Computed values

A recoiling Sb atom in GaSb (space group F-43m) (bonded to 4 Ga, 144-atom cell at 0 K, kicked along [0.17 -1 0.01], 48° from pointing at a bonded neighbour, on a line that passes 1.8 Å from the Ga atom 4.8 Å ahead, one trajectory after a recoil of 18.8 eV) was studied in r2SCAN molecular dynamics, where its number of surviving Ga vacancies equals 0.00, its number of surviving Sb vacancies equals 1, its final count of defect atoms (interstitials + shifted atoms + antisites) equals 2, its number of replacement atoms (excluding antisites) equals 1 and its final PKA distance d_final from its starting site equals 5.9 angstrom.